With RPA+ on r2SCAN's orbitals, we obtain for Si diffusing interstitially in zinc-blende BN (q=+2) (remark: this method missed its lab check) a barrier to long-range migration in 3D of 4.53 eV. With CCSD(T) embedded in RPA+, we obtain for O diffusion via vacancies in anatase TiO2 (q=+2) (remark: not checked against measurements) a single-hop diffusion barrier at the second-shortest hop distance of 2.79 Å of 1.35 eV.